{"formula": "amorphous In-Ga oxide (In:Ga = 1:1)", "case": "Ga atom (bonded to 5 O; 3.42 Å from the defect) at an O vacancy holding two H (charge 0; as two H on metals; the missing O was bonded to 2 In and 2 Ga; nearest metals Ga at 2.2 Å, Ga at 2.2 Å, In at 2.3 Å, In at 2.8 Å and In at 3.4 Å)", "xc": "DFT (r2SCAN)", "remark": "not checked against measurements; a learned potential made the glass; with the core hole its sign may differ", "initial-state contribution to the Ga 1s binding energy shift from the average over Ga atoms in the defect-free film [eV]": -0.14, "Ga 1s binding energy shift in the initial-state approximation, relative to the same atom without the defect [eV]": -0.03}
{"formula": "amorphous In-Ga-Zn oxide (In:Ga:Zn = 3:2:1)", "case": "Ga atom (bonded to 6 O; 3.42 Å from the defect) at interstitial H (charge -1; as a hydroxyl; nearest metals In at 2.6 Å, In at 2.6 Å, Ga at 2.7 Å, In at 2.7 Å and Ga at 3.0 Å)", "xc": "DFT (r2SCAN)", "remark": "not checked against measurements; a learned potential made the glass; it may ionize in a larger cell; metals trap two of the electrons, and in HSE06 such forms are almost never as stable as charge +1; without the cell's charged background, about 0.2 eV higher per unit of positive charge; with the core hole its sign may differ", "initial-state contribution to the Ga 1s binding energy shift from the average over Ga atoms in the defect-free film [eV]": 0.31, "Ga 1s binding energy shift in the initial-state approximation, relative to the same atom without the defect [eV]": 0.09}
{"formula": "a-Ga-Zn-O (cation ratio Ga:Zn = 5:1)", "case": "Ga atom (bonded to 4 O and 1 H; to 5 O without the defect; 1.74 Å from the defect) at an O vacancy holding two H (charge 0; as two H on metals; the missing O was bonded to 3 Ga; nearest metals Ga at 1.7 Å, Ga at 1.9 Å, Ga at 2.1 Å, Zn at 2.9 Å and Ga at 3.0 Å)", "xc": "DFT (r2SCAN)", "remark": "not checked against measurements; a learned potential made the glass; with the core hole its sign may differ", "initial-state contribution to the Ga 1s binding energy shift from the average over Ga atoms in the defect-free film [eV]": 0.05, "Ga 1s binding energy shift in the initial-state approximation, relative to the same atom without the defect [eV]": 0.30}
{"formula": "amorphous In-Ga oxide (In:Ga = 1:2)", "case": "Ga atom (bonded to 5 O; 3.83 Å from the defect) at an O vacancy (charge 0; the missing O was bonded to 1 In and 3 Ga; nearest metals Ga at 1.6 Å, Ga at 1.7 Å, Ga at 2.3 Å, In at 2.7 Å and Ga at 3.2 Å)", "xc": "DFT (r2SCAN)", "remark": "not checked against measurements; a learned potential made the glass; with the core hole its sign may differ", "initial-state contribution to the Ga 1s binding energy shift from the average over Ga atoms in the defect-free film [eV]": 0.04, "Ga 1s binding energy shift in the initial-state approximation, relative to the same atom without the defect [eV]": 0.11}
{"formula": "amorphous In-Ga-Zn oxide (In:Ga:Zn = 1:4:1)", "case": "Ga atom (bonded to 4 O; 2.82 Å from the defect) at an O vacancy holding two H (charge 0; as two H on metals; the missing O was bonded to 2 Ga and 1 Zn; nearest metals Ga at 1.8 Å, Ga at 2.4 Å, Zn at 2.6 Å, Ga at 3.0 Å and Ga at 3.6 Å)", "xc": "DFT (r2SCAN)", "remark": "not checked against measurements; a learned potential made the glass; includes a lasting rearrangement of the glass; with the core hole its sign may differ", "initial-state contribution to the Ga 1s binding energy shift from the average over Ga atoms in the defect-free film [eV]": -0.20, "Ga 1s binding energy shift in the initial-state approximation, relative to the same atom without the defect [eV]": -0.12}
{"formula": "amorphous In-Ga oxide (In:Ga = 1:5)", "case": "Ga atom (bonded to 5 O; 3.88 Å from the defect) at interstitial H (charge +1; as a hydroxyl; nearest metals Ga at 2.2 Å, Ga at 2.5 Å, In at 2.6 Å, Ga at 2.8 Å and Ga at 3.0 Å)", "xc": "DFT (r2SCAN)", "remark": "not checked against measurements; a learned potential made the glass; without the cell's charged background, about 0.2 eV higher per unit of positive charge; with the core hole its sign may differ", "initial-state contribution to the Ga 1s binding energy shift from the average over Ga atoms in the defect-free film [eV]": 0.35, "Ga 1s binding energy shift in the initial-state approximation, relative to the same atom without the defect [eV]": 0.17}
{"formula": "a-In-Ga-O (cation ratio In:Ga = 3:1)", "case": "Ga atom (bonded to 4 O; 3.64 Å from the defect) at an O vacancy (charge +2; the missing O was bonded to 3 In and 1 Ga; nearest metals In at 1.9 Å, In at 2.2 Å, Ga at 2.4 Å, In at 2.6 Å and In at 3.3 Å)", "xc": "DFT (r2SCAN)", "remark": "not checked against measurements; a learned potential made the glass; without the cell's charged background, about 0.2 eV higher per unit of positive charge; with the core hole its sign may differ", "initial-state contribution to the Ga 1s binding energy shift from the average over Ga atoms in the defect-free film [eV]": 0.48, "Ga 1s binding energy shift in the initial-state approximation, relative to the same atom without the defect [eV]": 0.66}
{"formula": "InGaZnO4 (amorphous)", "case": "Ga atom (bonded to 4 O; 2.21 Å from the defect) at an O vacancy with one H 3.4 Å away (charge -1; as H on metal; the missing O was bonded to 3 In and 1 Ga; the metals nearest to the vacant site are Ga at 1.5 Å, Zn at 1.9 Å, Ga at 2.2 Å, Zn at 3.2 Å and Ga at 3.3 Å)", "xc": "DFT (r2SCAN)", "remark": "not checked against measurements; a learned potential made the glass; metals trap two of the electrons, and in HSE06 such forms are almost never as stable as charge +1; without the cell's charged background, about 0.2 eV higher per unit of positive charge; with the core hole its sign may differ", "initial-state contribution to the Ga 1s binding energy shift from the average over Ga atoms in the defect-free film [eV]": 0.06, "Ga 1s binding energy shift in the initial-state approximation, relative to the same atom without the defect [eV]": -0.03}
{"formula": "a-Ga-Zn-O (cation ratio Ga:Zn = 1:2)", "case": "Ga atom (bonded to 4 O; 2.38 Å from the defect) at interstitial H (charge +1; as a hydroxyl; nearest metals Ga at 2.4 Å, Zn at 2.5 Å, Zn at 2.5 Å, Zn at 2.7 Å and Zn at 2.7 Å)", "xc": "DFT (r2SCAN)", "remark": "not checked against measurements; a learned potential made the glass; includes a lasting rearrangement of the glass; without the cell's charged background, about 0.2 eV higher per unit of positive charge; with the core hole its sign may differ", "initial-state contribution to the Ga 1s binding energy shift from the average over Ga atoms in the defect-free film [eV]": 0.46, "Ga 1s binding energy shift in the initial-state approximation, relative to the same atom without the defect [eV]": 0.22}
{"formula": "a-Ga-Zn-O (cation ratio Ga:Zn = 2:1)", "case": "Ga atom (bonded to 5 O; 2.73 Å from the defect) at interstitial H (charge -1; as a hydroxyl; nearest metals Zn at 2.2 Å, Zn at 2.5 Å, Ga at 2.5 Å, Ga at 2.7 Å and Ga at 2.7 Å)", "xc": "DFT (r2SCAN)", "remark": "not checked against measurements; a learned potential made the glass; the structure isn't a minimum in HSE06; metals trap two of the electrons; includes a lasting rearrangement of the glass; without the cell's charged background, about 0.2 eV higher per unit of positive charge; with the core hole its sign may differ", "initial-state contribution to the Ga 1s binding energy shift from the average over Ga atoms in the defect-free film [eV]": -0.22, "Ga 1s binding energy shift in the initial-state approximation, relative to the same atom without the defect [eV]": -0.14}
{"formula": "amorphous multicomponent oxide with In, Ga and Zn cations in a mole ratio of 2:3:1", "case": "Ga atom (with a share of the trapped electrons; neighbours O at 1.82, 1.88 and 1.94 Å; nearest metal Zn at 2.45 Å; 1.28 Å from the defect) at an O vacancy (charge 0; the missing O was bonded to 1 In, 1 Ga and 2 Zn; nearest metals Ga at 1.3 Å, Zn at 1.8 Å, Zn at 1.9 Å, In at 2.4 Å and In at 3.3 Å)", "xc": "DFT (r2SCAN)", "remark": "not checked against measurements; a learned potential made the glass; with the core hole its sign may differ", "initial-state contribution to the Ga 1s binding energy shift from the average over Ga atoms in the defect-free film [eV]": 0.19, "Ga 1s binding energy shift in the initial-state approximation, relative to the same atom without the defect [eV]": -0.04}
{"formula": "amorphous In-Ga-Zn oxide (In:Ga:Zn = 1:2:1)", "case": "Ga atom (neighbours O at 1.82, 1.83 and 1.87 Å; H at 1.65 Å; nearest metal Ga at 3.07 Å; 1.65 Å from the defect) at interstitial H (charge -1; as H on metal; nearest metals Ga at 1.7 Å, In at 2.1 Å, Zn at 3.5 Å, Ga at 3.6 Å and Ga at 3.8 Å)", "xc": "DFT (r2SCAN)", "remark": "not checked against measurements; a learned potential made the glass; usually not the lowest form at this charge; includes a lasting rearrangement of the glass; without the cell's charged background, about 0.2 eV higher per unit of positive charge; with the core hole its sign may differ", "initial-state contribution to the Ga 1s binding energy shift from the average over Ga atoms in the defect-free film [eV]": -0.10, "Ga 1s binding energy shift in the initial-state approximation, relative to the same atom without the defect [eV]": -0.20}
{"formula": "amorphous In-Ga-Zn oxide (In:Ga:Zn = 1:3:6)", "case": "Ga atom (with a share of the trapped electrons; neighbours O at 1.89, 1.92 and 1.96 Å; nearest metal Zn at 2.56 Å; 1.62 Å from the defect) at an O vacancy (charge 0; the missing O was bonded to 1 Ga and 2 Zn; nearest metals Zn at 1.3 Å, Ga at 1.6 Å, Ga at 2.8 Å, Zn at 2.9 Å and Zn at 3.4 Å)", "xc": "DFT (r2SCAN)", "remark": "not checked against measurements; a learned potential made the glass; with the core hole its sign may differ", "initial-state contribution to the Ga 1s binding energy shift from the average over Ga atoms in the defect-free film [eV]": -0.07, "Ga 1s binding energy shift in the initial-state approximation, relative to the same atom without the defect [eV]": 0.53}
{"formula": "a-Ga-Zn-O (cation ratio Ga:Zn = 1:1)", "case": "Ga atom (bonded to 4 O; 2.96 Å from the defect) at an O vacancy (charge +2; the missing O was bonded to 4 Zn; nearest metals Zn at 1.8 Å, Zn at 2.1 Å, Zn at 2.4 Å, Zn at 2.5 Å and Ga at 3.0 Å)", "xc": "DFT (r2SCAN)", "remark": "not checked against measurements; a learned potential made the glass; without the cell's charged background, about 0.2 eV higher per unit of positive charge; with the core hole its sign may differ", "initial-state contribution to the Ga 1s binding energy shift from the average over Ga atoms in the defect-free film [eV]": 0.28, "Ga 1s binding energy shift in the initial-state approximation, relative to the same atom without the defect [eV]": -0.33}
{"formula": "Ga2O3 (amorphous)", "case": "Ga atom (bonded to 5 O; 3.90 Å from the defect) at an O vacancy holding one H (charge -1; as H on metal; the missing O was bonded to 3 Ga; nearest metals Ga at 1.6 Å, Ga at 1.9 Å, Ga at 2.1 Å, Ga at 3.2 Å and Ga at 3.4 Å)", "xc": "DFT (r2SCAN)", "remark": "not checked against measurements; a learned potential made the glass; metals trap two of the electrons; without the cell's charged background, about 0.2 eV higher per unit of positive charge; with the core hole its sign may differ", "initial-state contribution to the Ga 1s binding energy shift from the average over Ga atoms in the defect-free film [eV]": -0.11, "Ga 1s binding energy shift in the initial-state approximation, relative to the same atom without the defect [eV]": -0.12}
{"formula": "amorphous In-Ga-Zn oxide (In:Ga:Zn = 2:1:3)", "case": "Ga atom (bonded to 4 O; 2.91 Å from the defect) at an O vacancy holding one H (charge -1; as H on metal; the missing O was bonded to 2 In and 2 Zn; nearest metals In at 1.4 Å, In at 2.3 Å, Zn at 2.4 Å, Zn at 3.1 Å and Zn at 3.1 Å)", "xc": "DFT (r2SCAN)", "remark": "not checked against measurements; a learned potential made the glass; it may ionize in a larger cell; metals trap two of the electrons, and in HSE06 such forms are almost never as stable as charge +1; without the cell's charged background, about 0.2 eV higher per unit of positive charge; with the core hole its sign may differ", "initial-state contribution to the Ga 1s binding energy shift from the average over Ga atoms in the defect-free film [eV]": 0.32, "Ga 1s binding energy shift in the initial-state approximation, relative to the same atom without the defect [eV]": 0.00}
{"formula": "amorphous In-Ga oxide (In:Ga = 2:1)", "case": "Ga atom (bonded to 4 O; 3.71 Å from the defect) at interstitial H (charge -1; as H on metal; nearest metals In at 1.8 Å, In at 2.0 Å, Ga at 2.7 Å, In at 3.5 Å and In at 3.6 Å)", "xc": "DFT (r2SCAN)", "remark": "not checked against measurements; a learned potential made the glass; usually not the lowest form at this charge; includes a lasting rearrangement of the glass; without the cell's charged background, about 0.2 eV higher per unit of positive charge; with the core hole its sign may differ", "initial-state contribution to the Ga 1s binding energy shift from the average over Ga atoms in the defect-free film [eV]": 0.18, "Ga 1s binding energy shift in the initial-state approximation, relative to the same atom without the defect [eV]": 0.15}
{"formula": "amorphous multicomponent oxide with In, Ga and Zn cations in a mole ratio of 5:1:6", "case": "Ga atom (bonded to 4 O; 3.66 Å from the defect) at an O vacancy (charge 0; the missing O was bonded to 2 In and 2 Zn; nearest metals In at 1.8 Å, In at 1.9 Å, Zn at 2.0 Å, Zn at 2.6 Å and Ga at 3.7 Å)", "xc": "DFT (r2SCAN)", "remark": "not checked against measurements; a learned potential made the glass; with the core hole its sign may differ", "initial-state contribution to the Ga 1s binding energy shift from the average over Ga atoms in the defect-free film [eV]": 0.37, "Ga 1s binding energy shift in the initial-state approximation, relative to the same atom without the defect [eV]": -0.03}
{"formula": "amorphous In-Ga-Zn oxide (In:Ga:Zn = 4:1:1)", "case": "Ga atom (neighbours O at 1.82, 1.84, 1.85 and 1.88 Å; nearest metal In at 3.09 Å), defect-free, quenched sample 5", "xc": "DFT (r2SCAN)", "remark": "not checked against measurements; a learned potential made the glass", "initial-state contribution to the Ga 1s binding energy shift from the average over Ga atoms in the defect-free film [eV]": 0.05}
{"formula": "amorphous multicomponent oxide with In, Ga and Zn cations in a mole ratio of 1:1:4", "case": "Ga atom (bonded to 4 O; 3.29 Å from the defect) at interstitial H (charge +1; as a hydroxyl; nearest metals Zn at 2.3 Å, Ga at 2.4 Å, Zn at 2.5 Å, Ga at 2.6 Å and Zn at 3.1 Å)", "xc": "DFT (r2SCAN)", "remark": "not checked against measurements; a learned potential made the glass; includes a lasting rearrangement of the glass; without the cell's charged background, about 0.2 eV higher per unit of positive charge; with the core hole its sign may differ", "initial-state contribution to the Ga 1s binding energy shift from the average over Ga atoms in the defect-free film [eV]": -0.14, "Ga 1s binding energy shift in the initial-state approximation, relative to the same atom without the defect [eV]": -0.01}